| Formula | Space group | System | Method | Remark | Top optical phonon [cm-1] |
|---|---|---|---|---|---|
| tetragonal Al4HfTa2 | I4/mmm | - | PBEsol | without LO-TO splitting | 437 |
| trigonal Cu3O | P-31m | external pressure of 6 GPa | PBEsol | without LO-TO splitting | 456 |
| monoclinic Cl5CrLi2O | Cm | - | PBEsol | without LO-TO splitting | 1078 |
| hexagonal OZn | P63mc | - | PBEsol | without LO-TO splitting | 542 |
| trigonal ordered InP0.5Sb0.5 | P3m1 | - | PET-MAD-S 1.6 (machine-learned potential) | without LO-TO splitting | 320 |
| tetragonal AlW4 | I4/m | - | HSE06 | without LO-TO splitting | 318 |
| orthorhombic MoSe3 | Imma | - | LDA | without LO-TO splitting | 287 |
| cubic Co2Si | Fm-3m | ε_biax = -1% in the (001) plane | r²SCAN | without LO-TO splitting | 441 |